MgGeAs2 [I-42d], at 3 GPa by r2SCAN => lowest zone-center optical phonon frequency (negative if imaginary) 69.92 cm⁻¹
CsScGeBr6 [No. 149], under 2 GPa by PBEsol => theoretical minimum vertical band gap 2.324 eV
LaZr2Ga2 [No. 139] by HSE06 => theoretical band-gap energy 0.00 eV
CuAlTe2 (copper aluminum ditelluride) [No. 6], under 1.5 GPa by rVV10 => lowest zone-center optical phonon frequency (negative if imaginary) 31.58 cm⁻¹
In4Pd4BiSb3 [No. 215] by MACE-MPA-0 (machine-learned potential) (remark: without LO-TO splitting) => ω_max(Γ) 138 cm⁻¹
Ca4Zn3HgAs4 [P1] by PBEsol => lowest zone-center optical phonon frequency (negative if imaginary) 33.62 cm⁻¹
TiTe3 (titanium tritelluride) [No. 11] by r2SCAN+D3(BJ)-ATM => ΔH_f -0.59 eV/atom
Sr2Pt2Ga [No. 12] by WC => average DOS within approximately ±0.4 eV of the Fermi level 0.450 states/eV per atom
PdCd2 [P-3m1] by SevenNet-0 (machine-learned potential) => G_VRH 17.03 GPa, E_Hill 47.81 GPa, elastic constant C11 94.50 GPa, elastic constant C12 67.63 GPa, elastic constant C13 69.32 GPa, elastic constant C33 168.1 GPa
MnPt2Ga [No. 123] by r2SCAN (remark: not the ground state) => total magnetic moment per atom 1.08 μB/atom
PtPdNi4 [No. 216] by HISS => average DOS within approximately ±0.2 eV of the Fermi level 0.369 states/eV per atom, spin polarization near the Fermi level -53.75 %, maximum local spin moment 0.919 μB
MnC2N2SeS [No. 8] by r2SCAN (remark: not the ground state; doubtful) => harmonic mean of the directional hole effective masses 3.402 m_e
In5GaSe3S3 [No. 156] by LDA => theoretical band-gap energy 0.36 eV
SiGe [No. 44], under 0.5 GPa by r2SCAN => distance from Si to its farthest first-shell neighbor 2.420 angstrom, ΔV/V -0.639 %
CuCrSe2 (copper chromium diselenide) [No. 160] by PBEsol+SOC => average DOS within approximately ±0.2 eV of the Fermi level 0.179 states/eV per atom, maximum local spin moment 2.982 μB, maximum absolute local orbital moment 0.004 μB
Rb3CdH5 [I4/mcm], +1.6% biaxial strain in the (001) plane by LDA => theoretical minimum vertical band gap 2.898 eV